AlAs₄GaSr₃ (space group Cm, monoclinic) by r2SCAN (remark: doubtful: the cell and its end members may not have kept one structure) → energy of mixing from Sr3Ga2As4 and Sr3Al2As4 in the C2/m structure 1.037 meV/atom